Computed values

With r²SCAN, we obtain for tetragonal WSi₂ in I4/mmm (C11b phase, under uniaxial compressive stress along [001]) (remark: past the first instability in r2SCAN) a strain energy at 18% compressive strain of 1225.7 meV per atom, a strain energy at 20% compressive strain of 1576.6 meV per atom, a strain energy at 22% compressive strain of 2004.4 meV per atom, a strain energy at 24% compressive strain of 2521.4 meV per atom, a strain energy at 26% compressive strain of 3146.1 meV per atom and a strain energy at 28% compressive strain of 3894.3 meV per atom.

Calculations on hexagonal GaN in P6₃mc (wurtzite phase, under pure shear stress on the (112̄2) plane in the [112̄3̄] direction) with r²SCAN yield a stored elastic energy under 1.4% shear deformation of 0.9 meV per atom, a stored elastic energy under 3.5% shear deformation of 5.5 meV per atom, a stored elastic energy under 7% shear deformation of 22.3 meV per atom, a stored elastic energy under 10.5% shear deformation of 50.1 meV per atom, a stored elastic energy under 14% shear deformation of 87.8 meV per atom and a stored elastic energy under 17.5% shear deformation of 134.1 meV per atom.

Calculations on hexagonal Ru in P6₃/mmc (biaxial tension, εxx = εyy, σzz = 0, z ⊥ (0001)) with r²SCAN yield an elastic strain energy per atom under a biaxial strain of 12% of 521.5 meV per atom, an elastic strain energy per atom under a biaxial strain of 14% of 647.3 meV per atom and an elastic strain energy per atom under a biaxial strain of 16% of 768.8 meV per atom.

With r²SCAN, we obtain for cubic InSb in F4̄3m (under [100] uniaxial tensile stress) a strain energy at 1% tensile strain of 0.4 meV per atom, a strain energy at 2.5% tensile strain of 2.8 meV per atom, a strain energy at 5% tensile strain of 11.5 meV per atom, a strain energy at 7.5% tensile strain of 26.3 meV per atom, a strain energy at 10% tensile strain of 47.0 meV per atom and a strain energy at 12.5% tensile strain of 73.7 meV per atom.

With r²SCAN, we obtain for cubic Ta in Im3̄m (under hydrostatic tension) (remark: past the first instability in r2SCAN) a strain energy at 8% mean linear strain of 535.2 meV per atom, a strain energy at 10% mean linear strain of 794.6 meV per atom, a strain energy at 12% mean linear strain of 1087.3 meV per atom, a strain energy at 14% mean linear strain of 1406.7 meV per atom, a strain energy at 16% mean linear strain of 1746.6 meV per atom and a strain energy at 18% mean linear strain of 2101.6 meV per atom.

Calculations on Au in Fm-3m (in tension along [110], other stresses relaxed) with r²SCAN yield a strain energy at 7.5% tensile strain of 6.3 meV per atom.

With r²SCAN, we obtain for cubic TaC in Fm3̄m (under [100] uniaxial tensile stress) a strain energy at 1% tensile strain of 2.5 meV per atom, a strain energy at 2.5% tensile strain of 14.6 meV per atom and a strain energy at 5% tensile strain of 51.6 meV per atom.

Calculations on Al2O3 in R-3c (corundum-type structure, in biaxial tension in (0001), equal strains in the plane, free along its normal) with r²SCAN yield an elastic strain energy per atom under a biaxial strain of 12% of 369.4 meV per atom and an elastic strain energy per atom under a biaxial strain of 14% of 483.1 meV per atom.

Calculations on cubic TiN in Fm3̄m (under uniaxial strain perpendicular to (100), in-plane lattice parameters fixed) with r²SCAN yield a strain energy at 1.2% tensile strain of 2.6 meV per atom, a strain energy at 3% tensile strain of 15.0 meV per atom and a strain energy at 6% tensile strain of 52.9 meV per atom.

With r²SCAN, we obtain for hexagonal Si₃N₄ in P6₃/m (β-Si₃N₄-type phase, tensile loading in the [0001] direction, all other stresses zero) a strain energy at 26.9% tensile strain of 683.7 meV per atom.

Calculations on cubic AlRu in Pm3̄m (under [100] uniaxial tensile stress) with r²SCAN yield a strain energy at 1% tensile strain of 1.0 meV per atom, a strain energy at 2.5% tensile strain of 5.9 meV per atom, a strain energy at 5% tensile strain of 22.5 meV per atom, a strain energy at 7.5% tensile strain of 48.4 meV per atom, a strain energy at 10% tensile strain of 82.4 meV per atom and a strain energy at 12.5% tensile strain of 123.2 meV per atom.

With r²SCAN, we obtain for cubic CoSi₂ in Fm3̄m (cubic fluorite, under negative hydrostatic pressure) a strain energy at 12% mean linear strain of 642.9 meV per atom, a strain energy at 14% mean linear strain of 815.1 meV per atom, a strain energy at 16% mean linear strain of 994.3 meV per atom and a strain energy at 18% mean linear strain of 1177.6 meV per atom.

With r²SCAN, we obtain for cubic Al in Fm3̄m ((111)[1̄1̄2] shear loading, all other σij = 0) a stored elastic energy under 1.4% shear deformation of 0.4 meV per atom, a stored elastic energy under 3.5% shear deformation of 2.5 meV per atom, a stored elastic energy under 7% shear deformation of 10.2 meV per atom, a stored elastic energy under 10.5% shear deformation of 23.1 meV per atom and a stored elastic energy under 14% shear deformation of 40.9 meV per atom.

Calculations on hexagonal AlN in P6₃mc (wurtzite phase, under uniaxial tensile stress in the [21̄1̄3] direction) with r²SCAN yield a strain energy at 1% tensile strain of 1.0 meV per atom, a strain energy at 2.5% tensile strain of 6.3 meV per atom, a strain energy at 5% tensile strain of 24.6 meV per atom, a strain energy at 7.5% tensile strain of 54.0 meV per atom, a strain energy at 10% tensile strain of 93.1 meV per atom and a strain energy at 12.5% tensile strain of 140.8 meV per atom.

With r²SCAN, we obtain for an ordered alloy with boron at a site fraction x = 1/8 on the gallium sublattice of GaAs in F4̄3m (Ga₇BAs₈ (F4̄3m), uncharged cell, pure shear stress on (111) along [112̄], other stresses zero) a stored elastic energy under 1.4% shear deformation of 0.6 meV per atom, a stored elastic energy under 3.5% shear deformation of 3.5 meV per atom, a stored elastic energy under 7% shear deformation of 13.3 meV per atom, a stored elastic energy under 10.5% shear deformation of 28.7 meV per atom, a stored elastic energy under 14% shear deformation of 48.9 meV per atom and a stored elastic energy under 17.5% shear deformation of 73.1 meV per atom.

With r²SCAN, we obtain for monoclinic HfO₂ in P2₁/c (monoclinic baddeleyite phase, a < b < c, β = 100°, sheared on the (011) plane in the [100] direction, other stresses relaxed to zero) (remark: past the peak, where the crystal may have given way) a stored elastic energy under 12.2% shear deformation of 52.4 meV per atom.

Calculations on cubic Ir in Fm3̄m ((110)[001] shear loading, all other σij = 0) with r²SCAN yield a stored elastic energy under 1.4% shear deformation of 2.4 meV per atom, a stored elastic energy under 3.5% shear deformation of 15.0 meV per atom, a stored elastic energy under 7% shear deformation of 59.1 meV per atom and a stored elastic energy under 10.5% shear deformation of 130.3 meV per atom.

With r²SCAN, we obtain for Rh in Fm-3m (in uniaxial strain normal to (100), lateral lattice held) (remark: run without spin, though a magnetic state lies lower at the highest stress) a strain energy at 1.2% tensile strain of 2.7 meV per atom, a strain energy at 3% tensile strain of 16.2 meV per atom, a strain energy at 6% tensile strain of 60.5 meV per atom and a strain energy at 9% tensile strain of 127.3 meV per atom.

With r²SCAN, we obtain for cubic AlRh in Pm3̄m ((112)[1̄1̄1] shear loading, all other σij = 0) a stored elastic energy under 1.4% shear deformation of 0.9 meV per atom, a stored elastic energy under 3.5% shear deformation of 5.3 meV per atom, a stored elastic energy under 7% shear deformation of 17.2 meV per atom, a stored elastic energy under 10.5% shear deformation of 33.4 meV per atom, a stored elastic energy under 14% shear deformation of 54.8 meV per atom and a stored elastic energy under 17.5% shear deformation of 80.9 meV per atom.

With r²SCAN, we obtain for orthorhombic TiSi₂ in Fddd (C54 structure, axes b < a < c, in biaxial tension in (100), equal strains in the plane, free along its normal) (remark: past the first instability in r2SCAN) an elastic strain energy per atom under a biaxial strain of 10% of 295.2 meV per atom, an elastic strain energy per atom under a biaxial strain of 12% of 395.9 meV per atom, an elastic strain energy per atom under a biaxial strain of 14% of 499.5 meV per atom and an elastic strain energy per atom under a biaxial strain of 16% of 598.2 meV per atom.

Calculations on trigonal SiO₂ in P3₁21 (α-quartz phase, (112̄0) biaxial tension with equal in-plane strains, zero out-of-plane normal stress) with r²SCAN (remark: past the first instability in r2SCAN) yield an elastic strain energy per atom under a biaxial strain of 26% of 905.8 meV per atom and an elastic strain energy per atom under a biaxial strain of 26.5% of 940.1 meV per atom.

Calculations on cubic InP in F4̄3m (compressed along the [111] axis, cell otherwise free to relax) with r²SCAN yield a strain energy at 23.1% compressive strain of 454.5 meV per atom, a strain energy at 24% compressive strain of 486.3 meV per atom and a strain energy at 26% compressive strain of 554.4 meV per atom.

With r²SCAN, we obtain for an ordered alloy with Se on 1 of 16 Si sites in Si in Fd-3m (neutral Si15Se cell of symmetry F-43m, in tension along [111], other stresses relaxed) (remark: the structure may change to another form before the highest stress) a strain energy at 15% tensile strain of 156.5 meV per atom, a strain energy at 17.5% tensile strain of 205.8 meV per atom, a strain energy at 18.8% tensile strain of 230.7 meV per atom and a strain energy at 20% tensile strain of 254.8 meV per atom.

With r²SCAN, we obtain for trigonal La₂O₃ in P3̄m1 (A-type structure, in tension along [10-10], other stresses relaxed) a strain energy at 26.2% tensile strain of 184.1 meV per atom and a strain energy at 27.5% tensile strain of 196.0 meV per atom.

Calculations on LiTaO3 in R3c (LiNbO3-type structure, in uniaxial strain normal to (0001), lateral lattice held) with r²SCAN (remark: past the first instability in r2SCAN) yield a strain energy at 18.8% tensile strain of 239.6 meV per atom, a strain energy at 19.1% tensile strain of 247.0 meV per atom, a strain energy at 19.5% tensile strain of 254.2 meV per atom and a strain energy at 21% tensile strain of 283.1 meV per atom.

With r²SCAN, we obtain for monoclinic Ga₂O₃ in C2/m (β-Ga2O3 type, a > c > b, monoclinic angle 104°, pure shear stress on the (100) plane in the [001̄] direction) a stored elastic energy under 21% shear deformation of 118.1 meV per atom and a stored elastic energy under 21.9% shear deformation of 127.4 meV per atom.

Calculations on cubic W in Im3̄m (under uniaxial strain perpendicular to (111), in-plane lattice parameters fixed) with r²SCAN yield a strain energy at 18% tensile strain of 527.5 meV per atom, a strain energy at 21% tensile strain of 670.2 meV per atom, a strain energy at 24% tensile strain of 820.0 meV per atom, a strain energy at 27% tensile strain of 975.1 meV per atom, a strain energy at 30% tensile strain of 1133.7 meV per atom and a strain energy at 33% tensile strain of 1293.9 meV per atom.

With r²SCAN, we obtain for C in Fd-3m (in biaxial tension in (110), equal strains in the plane, free along its normal) an elastic strain energy per atom under a biaxial strain of 12% of 483.4 meV per atom, an elastic strain energy per atom under a biaxial strain of 14% of 624.6 meV per atom, an elastic strain energy per atom under a biaxial strain of 16% of 772.7 meV per atom, an elastic strain energy per atom under a biaxial strain of 18% of 923.3 meV per atom and an elastic strain energy per atom under a biaxial strain of 20% of 1069.8 meV per atom.

With r²SCAN, we obtain for hexagonal TaN in P6̄m2 (WC prototype, isotropic in-plane tensile strain in (0001), out-of-plane dimension relaxed) an elastic strain energy per atom under a biaxial strain of 0.8% of 3.5 meV per atom, an elastic strain energy per atom under a biaxial strain of 2% of 21.5 meV per atom, an elastic strain energy per atom under a biaxial strain of 4% of 82.2 meV per atom, an elastic strain energy per atom under a biaxial strain of 6% of 176.7 meV per atom, an elastic strain energy per atom under a biaxial strain of 8% of 299.9 meV per atom and an elastic strain energy per atom under a biaxial strain of 10% of 447.2 meV per atom.

Calculations on cubic Nb in Im3̄m (under [110] uniaxial tensile stress) with r²SCAN (remark: the structure may change to another form before the highest stress; past the first instability in r2SCAN) yield a strain energy at 15% tensile strain of 96.1 meV per atom, a strain energy at 17.5% tensile strain of 139.2 meV per atom, a strain energy at 20% tensile strain of 189.4 meV per atom, a strain energy at 22.5% tensile strain of 245.7 meV per atom, a strain energy at 25% tensile strain of 306.2 meV per atom and a strain energy at 27.5% tensile strain of 370.1 meV per atom.

With r²SCAN, we obtain for rhombohedral NbLiO₃ in R3c (structure type LiNbO₃, compressive load ∥ [21̄1̄0], other σij = 0) a strain energy at 0.8% compressive strain of 0.4 meV per atom, a strain energy at 2% compressive strain of 2.5 meV per atom, a strain energy at 4% compressive strain of 10.1 meV per atom, a strain energy at 6% compressive strain of 22.8 meV per atom, a strain energy at 8% compressive strain of 40.6 meV per atom and a strain energy at 10% compressive strain of 63.2 meV per atom.

Calculations on cubic AlNi in Pm3̄m (under [100] uniaxial tensile stress) with r²SCAN (remark: past the first instability in r2SCAN) yield a strain energy at 55% tensile strain of 680.8 meV per atom, a strain energy at 57.5% tensile strain of 743.8 meV per atom, a strain energy at 60% tensile strain of 807.4 meV per atom, a strain energy at 62.5% tensile strain of 871.0 meV per atom, a strain energy at 65% tensile strain of 934.2 meV per atom and a strain energy at 67.5% tensile strain of 996.4 meV per atom.